When B2 Na6 O7 [P2₁, monoclinic] is calculated with HSE06, the computed smallest direct gap is 5.14 eV, the theoretical density is 2.50 g/cm^3 and the energy relative to competing phases is 45 meV atom⁻¹.
We ran r2SCAN on B1 O1 Sc1 [R3̄m, rhombohedral] and found that its incompressibility is 132 GPa.
When Cu11 Gd1 O16 P4 [Pm, monoclinic] is calculated with HSE06, the computed Eg is 0.13 eV.
We ran HSE06 on zinc blende beryllium sulfide and found that its computed smallest direct gap is 6.80 eV.
We ran r2SCAN on Li6SrMg4Si2Te2Se2 [R-3m] and found that its theoretical density is 3.03 g/cm^3, its energy relative to competing phases is 33 meV atom⁻¹ and its E_coh is 3.17 eV per atom.
When B2 S1 Se1 [P2₁/m, monoclinic] is calculated with HSE06, the computed smallest direct gap is 3.48 eV, the computed Eg (with SOC) is 3.41 eV, the theoretical density is 3.17 g/cm^3 and the energy relative to competing phases is 29 meV atom⁻¹.
We ran r2SCAN on As1 Se2 Si1 Zr2 [P2₁/m, monoclinic] and found that its theoretical density is 6.40 g/cm^3, its energy relative to competing phases is 32 meV atom⁻¹, its E_coh is 5.21 eV per atom and its DOS(EF) is 0.28 per eV per atom.
We ran r2SCAN on Tl4In2Cr3HfTi2Se16 [P-1] and found that its shear modulus G is 14 GPa and its Young's modulus is 36 GPa.
When K2 S5 Zn2 Zr1 [Cmcm, orthorhombic] is calculated with r2SCAN, the average volume per atom is 23.6 Å³ per atom.
We ran r2SCAN on Al1 O8 Tl1 W2 [P3̄m1, trigonal] and found that its E_form is -2.36 eV per atom.
We ran r2SCAN on Cs6Rb8Si4Te3F24 [R-3m] and found that its E_form is -2.98 eV per atom.
We ran r2SCAN on LuSnF7 [P21/c] and found that its E_form is -3.48 eV per atom.
We ran HSE06 on Y4Ga2O9 [P21/c] and found that its E_form is -3.14 eV per atom.
When Cs2Te2 [Cmce] is calculated with G0W0 with spin-orbit coupling, the computed Eg is 2.85 eV.
When B5 Rh5 Ti2 [P3m1, trigonal] is calculated with r2SCAN, the theoretical density is 8.23 g/cm^3, the energy relative to competing phases is 173 meV atom⁻¹, the E_coh is 6.18 eV per atom and the DOS(EF) is 0.46 per eV per atom.
We ran r2SCAN on Al1 I6 La1 [P1̄, triclinic] and found that its net magnetization is 0.00 μ_B/atom.
When hafnium triselenide [P2₁/m, monoclinic] is calculated with r²SCAN+rVV10, the average volume per atom is 23.6 Å³ per atom.
When B1 Ba1 Na1 P2 [Fmmm, orthorhombic] is calculated with r2SCAN, the average volume per atom is 26.1 Å³ per atom.
We ran r2SCAN on Ho6 Ni13 Si3 [R3̄m, rhombohedral] and found that its E_form is -0.60 eV per atom.
When YbMgSi [Pnma] is calculated with r2SCAN, the shear modulus G is 44 GPa and the Young's modulus is 106 GPa.
When La1 Mo6 Te8 [R3̄, rhombohedral] is calculated with r2SCAN, the incompressibility is 59 GPa.
When the (211) surface plane of Ir3 Ni1 Si2 [P4̄m2, tetragonal] (no spin) is calculated with r2SCAN, the surface formation energy is 2.33 J/m2.
We ran r2SCAN on neutral V_Ga in Bi2 Ga3 La3 O12 [P1, triclinic] and found that its total magnetic moment difference (cell with one vacancy minus perfect cell) is 1 μ_B.
When B2 Cd5 F4 O6 [P2₁/c, monoclinic] is calculated with HSE06, the computed smallest direct gap is 3.60 eV, the computed Eg (with SOC) is 3.54 eV, the theoretical density is 5.72 g/cm^3 and the energy relative to competing phases is 6 meV atom⁻¹.